Computed values

rev-vdW-DF2 predicts that Nb on Mo's site beside C on S's site in free-standing monolayer 2H-MoS2 (remark: not checked against measurements) has a binding energy Eb for neutral defects (energy cost of separating the pair) of 0.02 eV.